Simulation summary

At the DFT (PBE) level, full-Heusler VFe₂Al shows a volume of 11.7 Å³ per atom.
According to DFT (r2SCAN), Pb₃SnTi₂O₉ (Pmm2) has a volume of 13.1 Å³ per atom.